Computed values

1. TiTaAl2 (space group P2/m): EAM (force field) lowest zone-center optical phonon frequency (negative if imaginary) -63.55 cm-1
2. Li3BiSe3S (space group Cm): r2SCAN lowest zone-center optical phonon frequency (negative if imaginary) 54.80 cm-1